Q: What does r²SCAN+rVV10 give for one N2 molecule in hydrogenated amorphous silicon carbonitride (SiCN:H) with 21% H (modelled as Si46N32C26H28) (at one cell's bottleneck, centred 1.21 Å from the nearest atom of the undisturbed glass, closest contact N to H 1.93 Å, at the transition state) (remark: the glass is a bond-switching model; for the intact gas, which may also react with the glass; the gas only turns or shifts at the saddle; the gas is partly an ion, which semilocal DFT favours)?
A: The Bader charge of the molecule is -0.32 e, the bond length in the molecule is 1.127 Å, the largest displacement of an atom of the glass is 2.08 Å and the strain energy of the glass is 2.02 eV.

Task: estimate the r²SCAN+rVV10 result for one HCl molecule in SiOCN (amorphous, 11 at% H, model formula Si40O40N18C10H14) (guest stationary in the most stable position of one cell, its centre 2.79 Å from the nearest atom of the empty glass, nearest guest–host pair H–O at 1.88 Å) (remark: the glass is a bond-switching model; for the intact gas, which may also react with the glass).
Answer: Bader charge of the molecule -0.02 e, bond length in the molecule 1.302 Å, largest displacement of an atom of the glass 0.07 Å and strain energy of the glass 0.03 eV

Q: What does r²SCAN+rVV10 give for one H2 molecule in organosilicate glass (SiCOH) with two methyl groups to three Si (modelled as Si27C18O45H54) (at one cell's bottleneck, centred 1.9 Å from the nearest atom of the undisturbed glass, closest contact H to H 2.34 Å, at the transition state) (remark: the glass is a bond-switching model)?
A: The Bader charge of the molecule is 0.00 e, the bond length in the molecule is 0.744 Å, the largest displacement of an atom of the glass is 0.74 Å and the strain energy of the glass is 0.05 eV.

Q: What does r²SCAN+rVV10 give for one CO2 molecule in H12Si108 model of a-Si:H with 10% H (guest stationary in the most stable position of one cell, its centre 2.53 Å from the nearest atom of the empty glass, nearest guest–host pair O–H at 2.52 Å) (remark: a learned potential made the glass; for the intact gas, which may also react with the glass)?
A: The Bader charge of the molecule is -0.09 e, the longest bond length in the molecule is 1.169 Å, the largest displacement of an atom of the glass is 0.08 Å and the strain energy of the glass is 0.02 eV.

Q: What does r²SCAN+rVV10 give for one H2 molecule in borophosphosilicate glass (BPSG) with 3 B and 2 P atoms per 14 Si atoms (Si28B6P4O75 cell) (guest stationary in the most stable position of one cell, its centre 2.86 Å from the nearest atom of the empty glass, nearest guest–host pair H–B at 2.84 Å) (remark: the glass is a bond-switching model)?
A: The Bader charge of the molecule is 0.00 e, the bond length in the molecule is 0.746 Å, the largest displacement of an atom of the glass is 0.02 Å and the strain energy of the glass is 0.00 eV.

Task: estimate the r²SCAN+rVV10 result for one triplet O2 molecule in amorphous HfSiO4 (at one cell's lowest site, centred 2.68 Å from the nearest atom of the undisturbed glass, closest contact O to O 2.68 Å, at rest) (remark: a learned potential made the glass; the search can miss sites where the gas takes an electron or reacts).
Answer: Bader charge of the molecule -0.04 e, share of the free molecule's spin that stays on it 0.98, bond length in the molecule 1.223 Å, largest displacement of an atom of the glass 0.09 Å and strain energy of the glass 0.04 eV

Q: What does r²SCAN+rVV10 give for one CH4 molecule in amorphous SiO2 of low density (at one cell's lowest site, centred 3.45 Å from the nearest atom of the undisturbed glass, closest contact H to O 2.93 Å, at rest) (remark: the glass is a bond-switching model)?
A: The Bader charge of the molecule is 0.00 e, the longest bond length in the molecule is 1.093 Å, the largest displacement of an atom of the glass is 0.02 Å and the strain energy of the glass is 0.00 eV.

Q: What does r²SCAN+rVV10 give for one triplet O2 molecule in amorphous silicon nitride with 20 at.% incorporated H (SiN:H, simulated as Si44N62H26) (guest stationary in the most stable position of one cell, its centre 2.2 Å from the nearest atom of the empty glass, nearest guest–host pair O–H at 2.39 Å) (remark: the glass is a bond-switching model; the search can miss sites where the gas takes an electron or reacts)?
A: The Bader charge of the molecule is -0.08 e, the share of the free molecule's spin that stays on it is 0.97, the bond length in the molecule is 1.227 Å, the largest displacement of an atom of the glass is 0.20 Å and the strain energy of the glass is 0.05 eV.

Q: What does r²SCAN+rVV10 give for one NH3 molecule in amorphous sp²-BN (transition state at the bottleneck of one cell, ring of 8 B and 8 N atoms, centered 1.71 Å from the nearest atom of the unperturbed glass, shortest H–B distance 1.95 Å) (remark: the glass is a bond-switching model; for the intact gas, which may also react with the glass; a lower path may be missing)?
A: The Bader charge of the molecule is 0.00 e, the longest bond length in the molecule is 1.015 Å, the largest displacement of an atom of the glass is 0.81 Å and the strain energy of the glass is 1.28 eV.

Task: estimate the r²SCAN+rVV10 result for one CH4 molecule in a-SiCN:H with 39 at.% H (modeled as Si36N22C28H54) (guest at the transition state in a single cell's bottleneck, centred 1.97 Å from the closest atom of the undisturbed network, shortest nonbonded contact H···H = 1.70 Å) (remark: the glass is a bond-switching model).
Answer: Bader charge of the molecule 0.00 e, longest bond length in the molecule 1.091 Å, largest displacement of an atom of the glass 0.46 Å and strain energy of the glass 0.21 eV

Q: What does r²SCAN+rVV10 give for one HCl molecule in phosphosilicate glass (PSG) with P:Si = 1:8 (Si32P4O74 model) (TS geometry at one supercell's bottleneck, ringed by 8 Si and 8 O atoms and centred 1.66 Å from the nearest atom of the empty host, with a closest H–O contact of 1.91 Å) (remark: the glass is a bond-switching model; for the intact gas, which may also react with the glass)?
A: The Bader charge of the molecule is 0.02 e, the bond length in the molecule is 1.305 Å, the largest displacement of an atom of the glass is 1.13 Å and the strain energy of the glass is 1.14 eV.

Task: estimate the r²SCAN+rVV10 result for one N2 molecule in amorphous Ta2O5 network (saddle-point configuration at one amorphous cell's bottleneck, nearest atom 2.17 Å from the bottleneck center in the gas-free matrix, minimum penetrant–matrix distance N–O 2.43 Å) (remark: a learned potential made the glass; what the saddle joins is unconfirmed; the top is approximate, as no saddle converged).
Answer: Bader charge of the molecule -0.06 e, bond length in the molecule 1.111 Å, largest displacement of an atom of the glass 1.79 Å and strain energy of the glass 1.84 eV

Task: estimate the r²SCAN+rVV10 result for one CO molecule in a-C:H with 36 at.% H (modeled as C96H54) (TS for passage through one cell's bottleneck, a ring of 21 C, centre 1.32 Å from the closest atom of the undisturbed matrix, closest approach of guest O to host H 2.03 Å) (remark: the glass is a bond-switching model; for the intact gas, which may also react with the glass).
Answer: Bader charge of the molecule -0.09 e, bond length in the molecule 1.144 Å, largest displacement of an atom of the glass 0.87 Å and strain energy of the glass 0.62 eV

Q: What does r²SCAN+rVV10 give for one N2 molecule in SiBCN (amorphous, 8 at% H, model formula Si28B24N54C8H10) (guest stationary in the most stable position of one cell, its centre 3.09 Å from the nearest atom of the empty glass, nearest guest–host pair N–H at 2.66 Å) (remark: the glass is a bond-switching model; bonds of the glass change; for the intact gas, which may also react with the glass; counted from a lower form of the glass)?
A: The Bader charge of the molecule is -0.04 e, the bond length in the molecule is 1.113 Å, the largest displacement of an atom of the glass is 0.76 Å and the strain energy of the glass is 0.01 eV.

Task: estimate the r²SCAN+rVV10 result for one H2 molecule in amorphous InGaZnO4 network (at one cell's bottleneck, in a ring of 1 Ga, 1 In, 2 Zn and 4 O atoms, centred 2 Å from the nearest atom of the undisturbed glass, closest contact H to Zn 1.97 Å, at the transition state) (remark: a learned potential made the glass; bonds of the glass change; for the intact gas, which may also react with the glass).
Answer: Bader charge of the molecule -0.02 e, bond length in the molecule 0.753 Å, largest displacement of an atom of the glass 1.37 Å and strain energy of the glass 0.76 eV

Q: What does r²SCAN+rVV10 give for one HCl molecule in organosilicate glass (SiCOH) with one methyl group to three Si (modelled as Si30C10O55H30) (at one cell's lowest site, centred 2.72 Å from the nearest atom of the undisturbed glass, closest contact H to O 1.79 Å, at rest) (remark: the glass is a bond-switching model)?
A: The Bader charge of the molecule is -0.03 e, the bond length in the molecule is 1.305 Å, the largest displacement of an atom of the glass is 0.21 Å and the strain energy of the glass is 0.03 eV.

Task: estimate the r²SCAN+rVV10 result for one triplet O2 molecule in amorphous silicon oxyfluoride (SiOF) whose F atomic fraction is 7% (represented by Si36F8O68) (solute at rest in its lowest-energy site in one amorphous cell, centred 3 Å from the nearest atom of the solute-free host, minimum solute–host separation r(O–O) = 3.08 Å) (remark: the glass is a bond-switching model; the search can miss sites where the gas takes an electron or reacts).
Answer: Bader charge of the molecule -0.01 e, share of the free molecule's spin that stays on it 0.99, bond length in the molecule 1.225 Å, largest displacement of an atom of the glass 0.15 Å and strain energy of the glass 0.00 eV

Task: estimate the r²SCAN+rVV10 result for one CH4 molecule in amorphous Si4O5N2 (at one cell's bottleneck, in a ring of 6 Si, 1 N and 5 O atoms, centred 1.97 Å from the nearest atom of the undisturbed glass, closest contact H to N 2.04 Å, at the transition state) (remark: a learned potential made the glass).
Answer: Bader charge of the molecule -0.01 e, longest bond length in the molecule 1.083 Å, largest displacement of an atom of the glass 0.65 Å and strain energy of the glass 1.04 eV

Task: estimate the r²SCAN+rVV10 result for one CH4 molecule in amorphous SiO2 with one OH group per six Si atoms (Si36O75H6 model) (TS geometry at one supercell's bottleneck, ringed by 7 Si and 7 O atoms and centred 2.1 Å from the nearest atom of the empty host, with a closest H–O contact of 2.04 Å) (remark: the glass is a bond-switching model; counted from a lower form of the glass; a lower path may be missing).
Answer: Bader charge of the molecule 0.01 e, longest bond length in the molecule 1.088 Å, largest displacement of an atom of the glass 1.38 Å and strain energy of the glass 0.83 eV

Q: What does r²SCAN+rVV10 give for one H2 molecule in amorphous Si40O70 cell representing SiOₓ at x = 1.75 (guest stationary in the most stable position of one cell, its centre 3.04 Å from the nearest atom of the empty glass, nearest guest–host pair H–O at 2.78 Å) (remark: the glass is a bond-switching model)?
A: The Bader charge of the molecule is 0.00 e, the bond length in the molecule is 0.746 Å, the largest displacement of an atom of the glass is 0.03 Å and the strain energy of the glass is 0.00 eV.

Q: What does r²SCAN+rVV10 give for one H2O molecule in carbon-bridged OSG (SiCOH) with bridging CH2:O = 1:3 (model Si32C16O48H32) (bottleneck in one amorphous cell, ringed by 9 Si, 3 C and 6 O atoms, centred 0.74 Å from the closest atom of the unperturbed matrix, shortest contact d(H–H) = 1.85 Å, at the TS) (remark: the glass is a bond-switching model)?
A: The Bader charge of the molecule is -0.02 e, the longest bond length in the molecule is 0.971 Å, the largest displacement of an atom of the glass is 1.87 Å and the strain energy of the glass is 0.47 eV.

Q: What does r²SCAN+rVV10 give for one H2O molecule in amorphous hydrogenated silicon carbide (a-SiC:H) containing 42 at.% hydrogen (Si40C44H60 model) (solute at rest in its lowest-energy site in one amorphous cell, centred 2.52 Å from the nearest atom of the solute-free host, minimum solute–host separation r(H–H) = 1.72 Å) (remark: the glass is a bond-switching model)?
A: The Bader charge of the molecule is -0.04 e, the longest bond length in the molecule is 0.971 Å, the largest displacement of an atom of the glass is 0.10 Å and the strain energy of the glass is 0.01 eV.

Task: estimate the r²SCAN+rVV10 result for one triplet O2 molecule in amorphous Si2N2O network (at one cell's bottleneck, in a ring of 5 Si, 4 N and 1 O atoms, centred 1.9 Å from the nearest atom of the undisturbed glass, closest contact O to O 2.20 Å, at the transition state) (remark: a learned potential made the glass; the search can miss sites where the gas takes an electron or reacts; for the intact gas, which may also react with the glass; the gas is partly an ion, which semilocal DFT favours).
Answer: Bader charge of the molecule -0.35 e, share of the free molecule's spin that stays on it 0.82, bond length in the molecule 1.270 Å, largest displacement of an atom of the glass 0.46 Å and strain energy of the glass 1.16 eV

Q: What does r²SCAN+rVV10 give for one N2 molecule in amorphous ZrO2 (at one cell's bottleneck, centred 1.51 Å from the nearest atom of the undisturbed glass, closest contact N to O 2.03 Å, at the transition state) (remark: a learned potential made the glass; for the intact gas, which may also react with the glass; one of the path's saddles is unconfirmed, so the barrier may be too low; a lower path may be missing)?
A: The Bader charge of the molecule is -0.28 e, the bond length in the molecule is 1.132 Å, the largest displacement of an atom of the glass is 0.84 Å and the strain energy of the glass is 1.85 eV.